First-principles data

[DFT-r2SCAN] YScAl4 [F-43m], (111) surface, ending in Sc over Al and, on the other side, ending in 3 Al over Y: surface energy averaged over both terminations = 1.38 J/m^2, average isotropic surface stress (positive = tensile) = 1.0 N/m
[DFT-HSE06] BaAs₂O₆ [C2/c, #15], W-for-As substitution, at (0, 0.69, 0.25) on a 4e lattice site: transition level (+/-) above Ev = 3.26 eV, transition level (+/-) below Ec = 1.74 eV
[DFT-r2SCAN] hibonite (Al₁₂CaO₁₉), (101̄2) surface, terminated by a half-occupied layer of Al, with AlO beneath, from the bulk band edges: ionisation energy = 6.48 eV
[DFT-HSE06] BaSi7P10 [P1], (01-1) surface, ending in P over Si and P, from the bulk band edges: EA = 3.76 eV